Computed values

We ran DFT-r2SCAN on Mn2TeO6 [P42/mnm] and found that its maximum magnetic moment on an individual atom is 3.32 Bohr magnetons, its Js is 0.00 T and its energy by which FM order is favored over the best competing order is -38.9 meV per magnetic atom.
We ran DFT-r2SCAN on Ca2Ni3O6 [C2/m] (remark: the magnetic order is undecided) and found that its maximum magnetic moment on an individual atom is 1.61 Bohr magnetons, its Js is 0.00 T and its energy by which FM order is favored over the best competing order is -1 meV per magnetic atom.
We ran DFT-r2SCAN on FeNiSi2 [R3] (remark: the magnetic order is undecided) and found that its maximum magnetic moment on an individual atom is 0.55 Bohr magnetons, its Js is 0.00 T, its modulus of the electron spin polarization P(EF) is 0.0 % and its energy by which FM order is favored over the best competing order is -1 meV per magnetic atom.
We ran r2SCAN+rVV10 on pyrite-type MnTe2 [Pa-3] and found that its maximum magnetic moment on an individual atom is 4.36 Bohr magnetons, its Js is 0.00 T, its modulus of the electron spin polarization P(EF) is 0.0 % and its energy by which FM order is favored over the best competing order is -110 meV per magnetic atom. Measurements on it find an ordered moment of 5 μB (cubic, for Mn, 4.2 K).
When CaNiO3 [Pnma] is calculated with r2SCAN+U, the maximum magnetic moment on an individual atom is 0.81 Bohr magnetons, the Js is 0.00 T, the modulus of the electron spin polarization P(EF) is 100 % and the energy by which FM order is favored over the best competing order is 38 meV per magnetic atom.
When AgVF7 [P21/m] is calculated with r2SCAN+U, the maximum magnetic moment on an individual atom is 0.12 Bohr magnetons, the Js is 0.01 T, the modulus of the electron spin polarization P(EF) is 52 % and the energy by which FM order is favored over the best competing order is 4 meV per magnetic atom.
When α-MnS [Fm-3m] is calculated with r2SCANh, the maximum magnetic moment on an individual atom is 4.40 Bohr magnetons, the Js is 0.00 T and the energy by which FM order is favored over the best competing order is -80 meV per magnetic atom. Experimentally, it has an ordered moment of 5 μB (α, for Mn, low temperature, neutron diffraction).
We ran DFT-PBEsol on PuCm2O5 [R-3m, #166] (remark: the magnetic order is undecided) and found that its maximum magnetic moment on an individual atom is 6.15 Bohr magnetons, its Js is 0.00 T, its modulus of the electron spin polarization P(EF) is 0.0 % and its energy by which FM order is favored over the best competing order is -20 meV per magnetic atom.